First-principles data

formula  case  theory  remark  Rice-Wang change in the work of separation per solute atom (negative if embrittling) (solute on the Cu fracture surface) [eV]
Cl at the coincidence interface of Cu(111) with N-terminated WC-type TaN(0001)  one solute atom per 0.66 nm², matched at 4:3 surface cells, rotated by 30°, TaN strained by -0.6% and -0.6%  RPBE  the same calculation in r2SCAN missed its lab check; an idealized interface, with no sites tried inside the TaN; the fracture surfaces are metastable  -2.99